{"formula": "aluminum (110) surface, bare before adsorption, with 1.1 × 10¹⁴ O atoms/cm² adsorbed", "case": "reaction 1/2 O2(g) → O(surface), 0.90 nm² slab cell", "xc": "r2SCAN+rVV10", "remark": "this method missed its lab check", "mean reaction energy (from zero up to this coverage) [eV]": -4.25}
{"formula": "rearranged NH2- and NH-terminated amorphous Si3N4 surface in which 2.6 NH2 groups per nm² have been replaced by fluorine", "case": "reaction NH2(surface) + 1/2 F2(g) → F(surface) + 1/2 N2(g) + H2(g), 1.16 nm² slab cell", "xc": "RPBE//r2SCAN+rVV10", "remark": "not checked against measurements; its edge-sharing tetrahedra may be unusually reactive; one patch of a glass that a learned potential made", "mean reaction energy (from zero up to this coverage) [eV]": -2.97}